Simulation summary

- amorphous SiO2 with 4.1 OH per nm², reaction O-H* + (O)2Hf(NEtMe)2* → (O)3Hf(NEtMe)* + HNEtMe (later ligand exchange; following O-H* + Hf(NEtMe)4 → O-Hf(NEtMe)3* + HNEtMe and then O-H* + O-Hf(NEtMe)3* → (O)2Hf(NEtMe)2* + HNEtMe; the grafted Hf is bonded to two O of the surface), 1.45 nm² cell: RPBE//r²SCAN+rVV10 (remark: not checked against measurements; one patch of a glass that a learned potential made) ΔE_rxn (separated products, best site found) -0.63 eV
- the reaction SiClI* → SiI* + Cl* on Si-terminated CoSi2(111): RPBE//rev-vdW-DF2 (remark: not checked against measurements) reaction energy with each species adsorbed separately -0.11 eV
- H-terminated Si(100)-(2×1), one H per dimer atom, etch step (*Si)2SiF2 + F2(g) → (*Si)SiF3 + *SiF (F2 breaking the Si-Si back bond; once the site has reacted with 1 HF), 1.18 nm² cell: HSE06-D3(BJ)//r²SCAN+rVV10 (remark: not checked against measurements) energy of reaction, separated reactants to product -7.60 eV
- reaction cyclo[C(CHC)CHCHCHCH]* → CHCHCHC(CH)CHC* on Rh(111) precovered with 4.0 CO per nm², 1.01 nm² cell: r²SCAN+rVV10//rev-vdW-DF2 (remark: not checked against measurements; the slab's lower magnetic state isn't used) reaction energy with each species adsorbed separately 0.62 eV
- the reaction cyclo[CCCHCHCHCH]* → CCHCHCHCHC* on Ru(10-11): r²SCAN+rVV10//rev-vdW-DF2 (remark: not checked against measurements) reaction energy with each species adsorbed separately -0.77 eV
- amorphous HfO2 with 6.7 OH per nm², reaction [C4H9S]* + HfCp2Me2 → Me* + [C4H9S]Hf(C5H5)2Me (HfCp2Me2 = bis(cyclopentadienyl)dimethylhafnium) at a full inhibitor layer of butanethiol (bound by BuSH + OH* → C4H9S* + H2O; 3.3 per nm²), less one molecule per cell,, 1.19 nm² cell: r²SCAN+rVV10 (remark: not checked against measurements; one patch of a glass that a learned potential made) ΔE_r for forming the adsorbed products from the non-interacting reactants 0.29 eV, ΔE, separated reactants → separated products 1.52 eV
- the reaction CH2CH* + O* → C2H2* + OH* on Mo(110): rev-vdW-DF2 (remark: not checked against measurements) reaction energy with each species adsorbed separately -0.01 eV
- reaction AlH2(Cp)* → AlH(Cp)* + H* on Al/Rh-terminated RhAl(110): RPBE//rev-vdW-DF2 (remark: this method puts whole depositions too far uphill) reaction energy with each species adsorbed separately 0.00 eV
- clean Si0.75Ge0.25(001)-2×1, strained to the lattice of Si (−1.0%), reaction BH3(g) → BH2* + H* (dissociative adsorption; BH2 goes to the Ge atom and H to the Si atom) at the two atoms of one dimer (bare Si and bare Ge), 2.36 nm² cell: r²SCAN+rVV10 (remark: not checked against measurements; one random arrangement of the alloy; other bonds change too) product energy referenced to the separated reactants -1.83 eV
- elementary step SiI3CH2CHCH2* → CH2CHCH2* + SiI3* on NiSi(111) with mixed Ni/Si termination: optB88-vdW//rev-vdW-DF2 (remark: not checked against measurements) reaction energy with each species adsorbed separately -1.34 eV
- reaction Ta(N(CH3)2)5(NH2)* → Ta(N(CH3)2)4(NH2)* + N(CH3)2* on N-terminated ε-TaN(10-11): rev-vdW-DF2 (remark: this method puts whole depositions too far uphill) reaction energy with each species adsorbed separately -2.50 eV
- otherwise clean Ge(001)-2×1 under +1.5% in-plane strain, reaction H* + H* → H2(g) (recombinative desorption) at the two atoms of one dimer (Ge-H and Ge-H), 2.64 nm² cell: RPBE//r²SCAN+rVV10 (remark: not checked against measurements) reaction energy with products at infinite separation 0.70 eV, reaction energy, final state = products on the surface before desorption 0.73 eV, energy of desorption of the gaseous product -0.03 eV
- cleavage of adsorbed TiBr2 into adsorbed TiBr and one Br adatom on the Si-terminated (021) face of TiSi2 in the C49 structure (lattice constants ordered a < c < b): RPBE//rev-vdW-DF2 (remark: this method puts whole depositions too far uphill) reaction energy with each species adsorbed separately -0.35 eV
- reaction NH3* + Cl* → NH2* + HCl* on the Al/Ir-terminated IrAl(110) surface: RPBE//rev-vdW-DF2 (remark: not checked against measurements) reaction energy with each species adsorbed separately 1.03 eV
- β-phase Si3N4 (0001) facet with areal densities [Si-H] = 6.0 nm⁻² and [NH] = 6.0 nm⁻², reaction Si-H* + SiMe3(NMe2) → Si-SiMe3* + HNMe2 (SiMe3(NMe2) = (dimethylamino)trimethylsilane), 1.50 nm² cell: r²SCAN+rVV10 (remark: not checked against measurements) ΔE_r for forming the adsorbed products from the non-interacting reactants 0.12 eV, ΔE, separated reactants → separated products 0.57 eV, energy required to desorb the gaseous product 0.45 eV
- clean (110) facet of W, reaction butanal → C4H7O* + H* (by C-H scission), 1.13 nm² cell: RPBE//r²SCAN+rVV10 (remark: not checked against measurements) energy change from isolated reactants to adsorbed products, surface annealed -1.25 eV
- *CH2NC → *CHNC + *H over Ir(111): rev-vdW-DF2 (remark: not checked against measurements) reaction energy with each species adsorbed separately 0.21 eV
- CHNH* → CNH* + H* on the Si-terminated NiSi2(111) surface: RPBE//rev-vdW-DF2 (remark: not checked against measurements) reaction energy with each species adsorbed separately 0.60 eV
- clean (111) facet of Cu, reaction HfI4 → HfI4* (between the inhibitors) at a full inhibitor layer of acetylacetone (enol) (bound by Hacac → C5H7O2* + ½ H2; 2.7 per nm²), 1.48 nm² cell: r²SCAN+rVV10 (remark: not checked against measurements; the inhibitors move aside, over an unknown barrier) ΔE_r for forming the adsorbed products from the non-interacting reactants -3.22 eV